Q: What does DFT (r2SCAN) give for a neutral missing Lu atom (site 2 of 2) in Ca1 Lu2 Po4 in P2/m (28-site supercell)?
A: The average displacement of first-nearest-neighbor atoms away from the defect site is -0.016 Å and the maximum host-atom displacement Δr_max is 0.111 Å.

Q: What does hybrid DFT (HSE06) give for Cr1 Cu3 Pd3(0001) surface in P6_3/m (11.0 Å thick) (remark: not the ground state; doubtful: it includes the strain energy of another functional's geometry)?
A: The γ_surf is 1.18 J m-2.